a single Bi adatom at a B step (with a triangular microfacet) of Ru(0001) by transition-state theory on RPBE with PBEsol's prefactor (remark: the same calculation in r2SCAN+rVV10 missed its lab check on barriers) => Γ$_{edge}$ per path for hops along the step foot at 25 °C 210000 s⁻¹, Γ$_{edge}$ per path for hops along the step foot at 100 °C 4.7e+06 s⁻¹, Γ$_{edge}$ per path for hops along the step foot at 250 °C 1.7e+08 s⁻¹, Γ$_{edge}$ per path for hops along the step foot at 400 °C 1.2e+09 s⁻¹
single Rh atom adsorbed at an A-type, square-microfaceted step of Zn(0001) by transition-state theory on r2SCAN+rVV10 (remark: this method missed its lab check on barriers; the adatom is metastable, as it's lower once it enters or rearranges the surface; a lower route may have been missed; the adatom is partly embedded, or the surface buckles under it; the prefactor is assumed, and may be tenfold off) => Γ$_{edge}$ per path for hops along the step foot at 25 °C 5.7e+08 s⁻¹, Γ$_{edge}$ per path for hops along the step foot at 100 °C 4.6e+09 s⁻¹, Γ$_{edge}$ per path for hops along the step foot at 250 °C 5.4e+10 s⁻¹, Γ$_{edge}$ per path for hops along the step foot at 400 °C 2.3e+11 s⁻¹
individual Ni adatom at the Pt(111) B-step with triangular microfacets by transition-state theory on r2SCAN+rVV10 with PBEsol's prefactor (remark: this method missed its lab check on barriers; the slab's magnetism may be an artefact) => Γ$_{edge}$ per path for hops along the step foot at 25 °C 3.3e+06 s⁻¹, Γ$_{edge}$ per path for hops along the step foot at 100 °C 4.8e+07 s⁻¹, Γ$_{edge}$ per path for hops along the step foot at 250 °C 1e+09 s⁻¹, Γ$_{edge}$ per path for hops along the step foot at 400 °C 5.6e+09 s⁻¹
single zirconium adatom at a close-packed step of V(110) by transition-state theory on PBEsol (remark: the same calculation in r2SCAN+rVV10 missed its lab check on barriers) => Γ$_{edge}$ per path for hops along the step foot at 25 °C 7.3e+08 s⁻¹, Γ$_{edge}$ per path for hops along the step foot at 100 °C 3.6e+09 s⁻¹, Γ$_{edge}$ per path for hops along the step foot at 250 °C 2.3e+10 s⁻¹, Γ$_{edge}$ per path for hops along the step foot at 400 °C 6.2e+10 s⁻¹
a single Bi adatom at a close-packed step of Ni(100) by transition-state theory on RPBE (remark: the same calculation in r2SCAN+rVV10 missed its lab check on barriers) => Γ$_{edge}$ per path for hops along the step foot at 25 °C 3.1e+07 s⁻¹, Γ$_{edge}$ per path for hops along the step foot at 100 °C 2.8e+08 s⁻¹, Γ$_{edge}$ per path for hops along the step foot at 250 °C 3.3e+09 s⁻¹, Γ$_{edge}$ per path for hops along the step foot at 400 °C 1.3e+10 s⁻¹
single indium adatom at a close-packed step of Mo(110) by transition-state theory on PBEsol with r2SCAN+rVV10's prefactor (remark: the same calculation in r2SCAN+rVV10 missed its lab check on barriers) => Γ$_{edge}$ per path for hops along the step foot at 25 °C 2.2e+07 s⁻¹, Γ$_{edge}$ per path for hops along the step foot at 100 °C 2.2e+08 s⁻¹, Γ$_{edge}$ per path for hops along the step foot at 250 °C 2.9e+09 s⁻¹, Γ$_{edge}$ per path for hops along the step foot at 400 °C 1.2e+10 s⁻¹
a single Ir adatom at a B step (with a triangular microfacet), with Sb in every second site of its edge, of Ir(111) by transition-state theory on r2SCAN+rVV10 (remark: this method missed its lab check on barriers; the search for paths was incomplete; the adatom is metastable, as it's lower once it enters or rearranges the surface; a saddle lies slightly off the traced path; the added element's arrangement is assumed) => Γ$_{edge}$ per path for hops along the step foot at 25 °C 0.0044 s⁻¹
a single Co adatom at a close-packed step of Au(100) by transition-state theory on PBEsol with r2SCAN+rVV10's prefactor (remark: the same calculation in r2SCAN+rVV10 missed its lab check on barriers) => Γ$_{edge}$ per path for hops along the step foot at 25 °C 19 s⁻¹, Γ$_{edge}$ per path for hops along the step foot at 100 °C 3600 s⁻¹, Γ$_{edge}$ per path for hops along the step foot at 250 °C 1.5e+06 s⁻¹, Γ$_{edge}$ per path for hops along the step foot at 400 °C 4.1e+07 s⁻¹